| formula | space group | case | functional | remark | result |
|---|---|---|---|---|---|
| YScAl2O6 | I-42m, no. 121 | - | DFT-PBEsol | - | enthalpy of formation -3.3 eV per atom |
| MgCdSSe | P3m1 | - | DFT (r2SCAN) | - | cell volume per atom 26 Å³/atom |
| PtAuIn2Ge2 | R-3m | - | SevenNet-l3i5 (machine-learned potential) | - | incompressibility 64 GPa |
| NbO2F | Amm2, no. 38 | - | DFT-PBEsol | doubtful | directionally averaged hole effective mass (harmonic mean) 2.485 m0 |
| LuScTa2O8 | Cm, no. 8 | uniaxial [100] strain of -2% | PW91 | - | calculated E_gap 3.5 eV |
| Sn2Si | P3m1 | - | DFT-PBEsol | without LO-TO splitting | highest-frequency Γ mode without LO–TO splitting 329 cm-1 |
| K2Ag2SeTe | P4mm, no. 99 | - | hybrid DFT (HSE06) | - | calculated E_gap 1.3 eV |
| half-Heusler TiFeSb | - | - | SevenNet-0 (machine-learned potential) | - | incompressibility 131 GPa |